MgHfZn2 [Fm-3m, no. 225], (110) slab, 6.9 Å thin film by r2SCAN → computed VBM–CBM gap 0.00 eV